DFT results

Calculations on geikielite (MgTiO3) [R-3] (-4.5% uniaxial strain along [0001], other dimensions held) with HSE06+BSE yield a lowest direct exciton binding energy of 0.921 eV, an energy of the lowest optically active exciton of 4.525 eV and a refractive index at 589 nm including excitonic effects of 2.240. Experiment gives unstrained MgTiO3 (geikielite (hexagonal), R-3) a refractive index of 2.19 (mean index).
With HSE06+BSE, we obtain for C₄H₅BrN₂O [No. 2] (-1% equibiaxial strain in (001)) a lowest direct exciton binding energy of 1.691 eV, an energy of the lowest optically active exciton of 3.841 eV and a refractive index at 589 nm including excitonic effects of 1.823.